DFT results

[r2SCAN meta-GGA] La3 Pd4 Sn7 (space group C2/m): elastic constant C46 = 3.8 GPa
[r2SCAN meta-GGA] Al1 Ta1 Ti1 (space group Pnma): elastic constant C44 = 90.5 GPa, elastic constant C55 = 48.1 GPa, elastic constant C66 = 83.7 GPa
[r2SCAN meta-GGA] Ga2 O7 Ti2 (space group P2_1/c): elastic constant C44 = 27.3 GPa, elastic constant C55 = 33.1 GPa, elastic constant C66 = 20.5 GPa, elastic constant C15 = 28.9 GPa, elastic constant C25 = 32.7 GPa, elastic constant C35 = 26.2 GPa
[r2SCAN+rVV10] Sr3La3YTe8 (space group R-3m): elastic constant C11 = 71.8 GPa, elastic constant C12 = 21.4 GPa, elastic constant C13 = 30.6 GPa, elastic constant C33 = 57.2 GPa, elastic constant C44 = 33.6 GPa, elastic constant C14 = -14.7 GPa